Calculated properties

Ti$_{5}$Si$_{4}$ in P4$_{1}$2$_{1}$2, hafnium-for-titanium substitution ($\mathrm{Hf_{Ti}}$) (14-fold site), substitution level 1/20 by AM05 => mean density of states in a window of roughly ±0.4 eV centred on E$_{F}$ 0.638 states/eV per atom
A15 Ta$_{3}$Sn by optB88-vdW => mean density of states in a window of roughly ±0.4 eV centred on E$_{F}$ 1.037 states/eV per atom
NbWRuCo$_{5}$ in Pmm2, neutral antisite tungsten on the niobium sublattice ($\mathrm{W_{Nb}}$), 32 atoms per supercell by HSE12s => mean density of states in a window of roughly ±0.4 eV centred on E$_{F}$ 0.334 states/eV per atom
CaAu10Ag2 in P-1, neutral Ag vacancy, 26-atom cell by SOGGA11 => mean density of states in a window of roughly ±0.4 eV centred on E$_{F}$ 0.270 states/eV per atom
TiO in P-62m by SOGGA11 (remark: doubtful: the average over energy may be far from the value at the Fermi level itself, and can even change the other way) => mean density of states in a window of roughly ±0.4 eV centred on E$_{F}$ 0.255 states/eV per atom
TiHfCN in P4mm, zirconium-for-titanium substitution ($\mathrm{Zr_{Ti}}$) (next to 5 C and 1 N), substitution level 1/12 by HISS => mean density of states in a window of roughly ±0.4 eV centred on E$_{F}$ 0.209 states/eV per atom
GaAl$_{3}$N$_{2}$As$_{2}$ in Pm, zinc-for-aluminum substitution ($\mathrm{Zn_{Al}}$) (site 1 of 3), substitution level 1/12 by WC (remark: doubtful) => mean density of states in a window of roughly ±0.4 eV centred on E$_{F}$ 0.116 states/eV per atom
diplatinum silicide (Pt$_{2}$Si) in P31m, chromium-for-platinum substitution ($\mathrm{Cr_{Pt}}$) (4-fold site), substitution level 1/18 by GGA-PBEsol => mean density of states in a window of roughly ±0.4 eV centred on E$_{F}$ 0.270 states/eV per atom, spin polarization around the Fermi energy 2.71 %, net spin magnetization integrated over the cell 3.863 μ_B, largest on-site spin moment 2.828 μ_B
1T-palladium diselenide by HSE03 => mean density of states in a window of roughly ±0.4 eV centred on E$_{F}$ 0.315 states/eV per atom
Zr3TiN4 in Cmmm, neutral N interstitial, 32-atom cell by MS0 => mean density of states in a window of roughly ±0.4 eV centred on E$_{F}$ 0.325 states/eV per atom
Sr$_{2}$Pd$_{3}$AuGa$_{4}$ in P$\bar{4}$m2, cadmium-for-gallium substitution ($\mathrm{Cd_{Ga}}$) (site 1 of 3), substitution level 1/16 by r2SCAN meta-GGA => mean density of states in a window of roughly ±0.4 eV centred on E$_{F}$ 0.465 states/eV per atom
Ti$_{4}$Ru$_{5}$Ga in P4/mmm, aluminum-for-gallium substitution ($\mathrm{Al_{Ga}}$), substitution level 1/4 by r2SCAN meta-GGA => mean density of states in a window of roughly ±0.4 eV centred on E$_{F}$ 0.276 states/eV per atom